DFT results

crystal	system	theory	remark	result
Cl-terminated α-cristobalite SiO2(101) (4.9 Cl/nm²)	reaction Cl* + BuSH → SBu* + HCl (BuSH = butanethiol), 1.63 nm² cell	HSE06-D3(BJ)//r2SCAN+rVV10	r2SCAN+rVV10 missed its lab check on barriers	activation barrier (from the adsorbed state) 1.42 eV; transition-state energy (relative to the separated reactants) 0.94 eV
Si0.5Ge0.5(100)(2×1) with one H per dimer atom	etch step H2O2(g) → H2O (near the surface, with no covalent bond to it) + O (on its neighbour Si and a further Si), with the surface's Si-Si parted (the first reaction of H2O2 near the Ge-Si back bond of (*Si)2(*SiH)GeH), at a site where one Si atom starts bonded to Si at 2.35, Ge at 2.38, Ge at 2.40, Ge at 2.41 Å, 1.22 nm² cell	rev-vdW-DF2//r2SCAN+rVV10	r2SCAN+rVV10 missed its lab check on barriers; another bond may react more easily; one random arrangement of the alloy	activation barrier (from the adsorbed state) 0.46 eV; transition-state energy (relative to the separated reactants) 0.19 eV; reverse barrier 4.94 eV; overall barrier (largest rise from any state to a later one) 0.46 eV